Computed values

Calculations on MoF6 adsorbed on a full inhibitor layer of butanethiol (bound by BuSH → C4H9S* + ½ H2; 6.1 per nm²), less one molecule per cell, on W(110) (clean surface) (surface cell area 1.48 nm²) with transition-state theory on rev-vdW-DF2//r2SCAN+rVV10 (remark: not checked against measurements; the inhibitors move aside, over an unknown barrier; the reference layer relaxed to a lower form; with estimated vibrations) yield a Arrhenius activation energy of molecular desorption (400 °C) of 2.46 eV, a log10 of the rate constant of molecular desorption in s⁻¹ (250 °C) of -7.2, a log10 of the rate constant of molecular desorption in s⁻¹ (400 °C) of -1.9 and a log10 of the rate constant of molecular desorption in s⁻¹ (550 °C) of 1.5.